Computed values

[RPBE molecular dynamics] p(2×2)-reconstructed Si(100) (initially bare, buckled dimers) after an uptake of 13.5 F atoms nm⁻², one impact of a neutral 75 eV Ar atom, θ = 0°, impact point 0.1 Å from the uppermost Si atom, impact parameters 1.30 Å and 1.50 Å to two F atoms at +0.8 Å and +0.6 Å relative to the top, Ts = 0 K (remark: not checked against measurements; one trajectory, not a mean): largest depth attained by Ar along the inward normal from the uppermost host atom (negative above it) = -0.81 Å, maximum recoil energy ER,max over slab atoms = 43.71 eV
[r2SCAN molecular dynamics] α-quartz SiO₂(0001) with 9.7 geminal silanols per nm² after substituting F for 9.7 OH per nm², one impact of a neutral 25 eV Ar atom, normal incidence, impact parameter 1.19 Å to F (1.3 Å above the top) and 1.39 Å to Si (at the top), slab at 0 K (remark: one trajectory, not a mean): largest depth attained by Ar along the inward normal from the uppermost host atom (negative above it) = 0.06 Å, distance of closest approach between the projectile and any F atom = 1.74 Å, distance of closest approach between the projectile and any O atom = 1.85 Å, distance of closest approach between the projectile and any Si atom = 1.99 Å, maximum Si recoil energy in the slab = 2.78 eV, maximum O recoil energy in the slab = 5.15 eV
[r2SCAN molecular dynamics] hydroxylated monoclinic HfO2(-111), with 2.3 terminal OH and 2.3 bridging OH per nm², after adding 3.1 HF per nm², one impact of a neutral 25 eV Ar atom, impinging along the normal, aimed 0.1 Å from the highest Hf, with the line 0.69 Å from an F atom 0.3 Å over the top and 0.10 Å from an Hf atom 1.6 Å under the top, surface at 0 K (remark: one trajectory, not a mean): largest depth attained by Ar along the inward normal from the uppermost host atom (negative above it) = -0.13 Å, distance of closest approach between the projectile and any F atom = 1.61 Å, distance of closest approach between the projectile and any H atom = 2.10 Å, distance of closest approach between the projectile and any Hf atom = 2.20 Å, distance of closest approach between the projectile and any O atom = 2.12 Å
[r2SCAN molecular dynamics] rearranged form of amorphous Si3N4 with F and NH, one impact of a neutral 35 eV Ar atom, incident along the normal, on a line that passes 1.77 Å from H 0.7 Å above the top and 1.30 Å from N at the top, slab at 0 K (remark: one trajectory, not a mean; a learned potential made the glass): largest depth attained by Ar along the inward normal from the uppermost host atom (negative above it) = 0.42 Å, distance of closest approach between the projectile and any F atom = 2.71 Å, distance of closest approach between the projectile and any H atom = 1.91 Å, distance of closest approach between the projectile and any N atom = 1.78 Å, distance of closest approach between the projectile and any Si atom = 1.66 Å, maximum Si recoil energy in the slab = 3.40 eV
[r2SCAN molecular dynamics] bare amorphous Al2O3, one impact of a neutral 35 eV Ar atom, incident along the normal, aimed at a point 0.1 Å from the highest atom, which is O, on a line that passes 0.10 Å from O at the top and 1.49 Å from Al 0.5 Å below the top, slab at 0 K (remark: one trajectory, not a mean; a learned potential made the glass): largest depth attained by Ar along the inward normal from the uppermost host atom (negative above it) = 0.56 Å, distance of closest approach between the projectile and any Al atom = 1.91 Å, distance of closest approach between the projectile and any O atom = 1.49 Å